Computed values

formula & system & method & remark & Hf 4f7/2 XPS shift due to initial-state effects, measured from the substrate's own peak [eV] \\
\hline
fluorinated monoclinic HfO2(-111), with 18.3 F per nm² & surface Hf atom (bonded to 4 O and 4 F; 2.4 Å below the adsorbate-free surface's top heavy atom) beside reacted AlHMe2 (split into CH3Al (on F) and CH4 (with no bond to the surface)), coverage 0.76 per nm² & r2SCAN ΔSCF on r2SCAN+rVV10 geometries & its lab check passed, but had no case like this; the surface is metastable, as it has a lower form; other products may be lower; less sure for a transition metal in a compound & -0.15 \\